compound & space group & case & method & result \\
\hline
TaMoS$_3$Te & P3m1, trigonal & - & rev-vdW-DF2 & volume 20.2 Å³/atom \\
ZnSnO$_3$ & C2/m, monoclinic & shear strain of +0.75% between the [100] and [010] directions & PBE & mean electron effective mass 0.16 m_e \\